DFT results

[hybrid DFT (HSE06)] wurtzite-stannite Cu2CdGeS4 (space group Pmn21), -1% biaxial strain in the (010) plane: calculated direct band gap = 1.836 eV, ΔE vs. the undeformed cell = 1.474 meV per atom, mean in-plane stress σ∥ (positive = tensile) = -1.289 GPa [observed: unstrained Cu2CdGeS4 (orthorhombic, Pmn21): band gap = 2.05 eV]
[DFT-PBEsol] GaNaSb (space group C2/m), constrained to the NaGaAs lattice (remark: doubtful: the gap is so narrow that the bands may be crossed or inverted): calculated direct band gap = 0.403 eV
[M06-2X] La3S7Ta (space group Cmcm), (001) in-plane biaxial strain of +3%: calculated direct band gap = 4.382 eV
[GW (G0W0 from r2SCAN)] CsCl-type caesium bromide, (110) plane strained biaxially by -2.4%, remaining dimensions unchanged: calculated direct band gap = 7.097 eV [observed: unstrained CsBr (Pm-3m): band gap = 7.3 eV]
[DFT (LDA)] elemental sulfur (space group C2/c): calculated direct band gap = 2.122 eV
[evGW0@r2SCAN] BaSrSnO4 (space group Cmc21): calculated direct band gap = 5.016 eV
[HSE06+D3] C8H12N4 (space group P-1), +1.2% uniaxial strain along [001]: calculated direct band gap = 4.925 eV
[HSE06+D3(BJ)] C15H15N3O2 (space group P-1), 2 GPa: calculated direct band gap = 1.985 eV, hole effective mass (harmonic mean over directions) = 2.116 m_0
[DFT-PBEsol] ordered Sr2Zn0.5Cd0.5Si2OS6 (space group P-4): calculated direct band gap = 3.311 eV
[hybrid DFT (HSE06)] GePt3Si2Ti3 (space group Imm2): calculated direct band gap = 1.830 eV, optical transition energy (median) = 4.054 eV
[PBE0] Ca6Si5SnSr6 (space group P-6), (0001) in-plane biaxial strain of +0.75%: calculated direct band gap = 1.001 eV
[B1WC] ordered PbSnSe1.5Te0.5 (space group P4mm): calculated direct band gap = 0.900 eV
[hybrid DFT (HSE06)] F6InSb (space group C2/m): calculated direct band gap = 4.798 eV
[HSEsol] Bi2RuTiO6 (space group R-3m), at 3 GPa: calculated direct band gap = 0.638 eV
[hybrid DFT (HSE06)] Mg4O5Sr (space group C2/m): calculated direct band gap = 5.017 eV
[PBEsol0] MgY2Se4 (space group I-4), on the lattice of MgIn2Se4: calculated direct band gap = 3.940 eV
[rev-vdW-DF2] AuClS2 (space group C222_1), ε_[100] = +0.5%, uniaxial: calculated direct band gap = 1.025 eV
[hybrid DFT (HSE06)] As3Be4Na (space group P4/mmm): calculated direct band gap = 1.613 eV
[B1WC] ordered PbZnS0.5Te1.5 (space group R3m): calculated direct band gap = 1.569 eV
[revTPSS] ZrSiC2 (space group P3m1), -0.75% biaxial strain in the (0001) plane: calculated direct band gap = 0.227 eV
[DFT (LDA)] CdMg3O4 (space group Pmm2): calculated direct band gap = 1.863 eV
[Hartree-Fock] B2PAs (space group I-42d): calculated direct band gap = 7.818 eV
[HSE06+D3(BJ)] H2I4LaY (space group C2/m): calculated direct band gap = 3.833 eV, hole effective mass (harmonic mean over directions) = 1.518 m_0
[MS-PBEl] Cd5Mg2STe6 (space group Cm), ε_[010] = -2%, uniaxial: calculated direct band gap = 1.174 eV